Simulation summary

At the optB88-vdW//rev-vdW-DF2 level, the reaction H2O* + O* → 2 OH* on Mo(110) precovered with 10.7 O per nm² (1.12 nm² cell) (remark: the same calculation in rev-vdW-DF2 missed its lab check on clean surfaces' barriers; the layer has a lower arrangement that the search missed) shows a transition-state energy relative to the separately adsorbed products of 0.89 eV and a ΔΔE_TS (covered − clean, each vs. gas phase) of 0.58 eV. According to r²SCAN-D4//ωB97X-D3(BJ), the dissociative attachment of a free electron to TiF3(OH) (gas phase, products TiF2(OH)⁻ and F) (remark: not checked against measurements) has a minimum energy thermochemically required for the reaction at 0 K of 5.45 eV.